First-principles data

Al3AuIr2Zr3 (P-62m) | PBEsol | bulk modulus 166 GPa
Ni2As (Fm-3m) | MACE-MPA-0 (machine-learned potential) | bulk modulus 153 GPa
RuCaC (P4/nmm) | PBEsol (remark: doubtful) | bulk modulus 58 GPa
CaSrPI (R3m) | PET-OMAD-S+D3(BJ) (machine-learned potential) | bulk modulus 36 GPa
gamma′-Ni3Al (Pm-3m) | PET-OMat-S (machine-learned potential) | bulk modulus 186 GPa [measured: bulk modulus = 179 GPa (from single-crystal elastic moduli)]
Cu2Au5CoSc8 (I4/mmm) | PET-OMat-S (machine-learned potential) | bulk modulus 97 GPa
CuScY (P4/nmm) | PBEsol | bulk modulus 67 GPa
MoNb2Ti (Fm-3m) | PBEsol | bulk modulus 186 GPa
AlZr2Hf4As2 (Amm2) | r2SCAN | bulk modulus 131 GPa
Cu3PtCo3 (R3m) | EAM (force field) | bulk modulus 147 GPa
RhMnZr2 (P4/mmm) | MACE-MPA-0 (machine-learned potential) | bulk modulus 136 GPa
AtBr3 (Cmc21) | LDA | bulk modulus 22 GPa